Calculated properties

formula, case, theory, remark, result
Si dangling bond (backed by two C and one N) with added H near the interface of nitrided SiO2 on 4H-SiC(11-20), "0.7 Å deep in the 4H-SiC, measured from interface 1", HSE06, one site in one model, net spin magnetic moment in charge state 0 0.00 μ_B
"substitutional Mn–Se vacancy complex, with Mn at the W site, in freestanding monolayer 2H-WSe2", -, HSE06, "such sites, shapes and spins missed their lab check", net spin polarization N_↑ − N_↓ in the -2 charge state 3 μ_B; d_min(Mn–Se) in charge state -2 2.44 Å; Bader charge of Mn for the defect in charge state -2 1.02 e
"substitutional Ta–Te vacancy complex, with Ta at the Mo site, in freestanding monolayer 2H-MoTe2", -, HSE06, "such sites, shapes and spins missed their lab check", net spin polarization N_↑ − N_↓ in the -1 charge state 0.0 μ_B; d_min(Ta–Te) in charge state -1 2.73 Å; Bader charge of Ta for the defect in charge state -1 1.21 e; d_min(Ta–Te) in charge state -2 2.73 Å; Bader charge of Ta for the defect in charge state -2 1.19 e
an adatom of Au on free-standing monolayer WS2 (2H) under 4% biaxial tension, -, HSE06, "such sites, shapes and spins missed their lab check", net spin polarization N_↑ − N_↓ in the +1 charge state 0.0 μ_B; d_min(Au–S) in charge state +1 2.26 Å; height of gold above the surface atomic plane of the 2D layer (charge state +1) 2.18 Å; Bader charge of Au for the defect in charge state +1 0.32 e; net spin polarization N_↑ − N_↓ in the 0 charge state 1 μ_B; d_min(Au–S) in charge state 0 2.39 Å
"C replacing O, plus added F, near the interface of an amorphous Al2O3 layer on amorphous InGaZnO4", "6.3 Å deep in a-InGaZnO4, measured from interface 2", HSE06, one site in one model, "net spin magnetic moment in charge state +4 1 μ_B; largest local magnetic moment by Hirshfeld analysis, on C, charge state +4 0.53 μ_B"
interstitial H near the interface of amorphous Al2O3 on amorphous In3GaZn2O8, "5.3 Å into the amorphous In3GaZn2O8 from interface 1, bonded to 1 O at charge +1, bonded to 1 In + 1 Zn at charge -1", HSE06, one site in one model, "net spin magnetic moment in charge state +1 0.00 μ_B; length of the shortest bond formed by the H atom, with O, charge state +1 0.967 Å; intrinsic atomic orbital (IAO) partial charge of H in charge state +1 0.37 e"
an O vacancy near the interface of amorphous HfO2 on amorphous InGaZnO4, "0.0 Å into the amorphous HfO2 from interface 1, at a site bonded to 2 Hf + 1 In + 1 Zn", HSE06, one site in one model, "net spin magnetic moment in charge state +1 1 μ_B; shortest Zn-Hf distance across the vacancy in charge state +1 3.15 Å; largest local magnetic moment by Hirshfeld analysis, on In, charge state +1 0.44 μ_B"
C_Se point defect in suspended monolayer 1T-PtSe2, -, HSE06, "such sites, shapes and spins missed their lab check", net spin polarization N_↑ − N_↓ in the -1 charge state 1 μ_B; d_min(C–Pt) in charge state -1 2.10 Å; Bader charge of C for the defect in charge state -1 -0.33 e
interstitial O near the interface of SiO2 on Si(110), "0.3 Å into the Si from interface 1, bonded to 3 Si at charge +2, bonded to 2 Si at charge 0", HSE06, one site in one model, "net spin magnetic moment in charge state 0 0.00 μ_B; length of the shortest bond formed by the O atom, with Si, charge state 0 1.616 Å; intrinsic atomic orbital (IAO) partial charge of O in charge state 0 -0.89 e"
single Si atom on a freestanding h-BN monolayer with one N vacancy, "the relaxed defect's two sides differ, and one is called the upper, where it lands from below", rev-vdW-DF2 on r2SCAN+rVV10 geometries, -, M_tot (spin) 1 μ_B
oxygen interstitial near the heterointerface of an amorphous Al2O3 film on amorphous InGa3Zn2O8, "0.9 Å into the amorphous InGa3Zn2O8 from interface 2, bonded to 1 Al + 1 In + 1 O at charge +2, bonded to 1 Ga + 1 In + 1 Zn at charge -2", HSE06, one site in one model, "net spin magnetic moment in charge state +1 1 μ_B; distance from the O atom to its nearest bonded neighbour, O, charge state +1 1.5 Å; intrinsic atomic orbital (IAO) partial charge of O in charge state +1 -0.47 e; largest local magnetic moment by Hirshfeld analysis, on O, charge state +1 0.50 μ_B"
"Ti replacing Zn, plus added H, near the interface of an amorphous Al2O3 layer on amorphous InGaZn4O7", "2.3 Å deep in a-InGaZn4O7, measured from interface 1", HSE06, one site in one model, "net spin magnetic moment in charge state +2 1 μ_B; largest local magnetic moment by Hirshfeld analysis, on Ti, charge state +2 0.83 μ_B"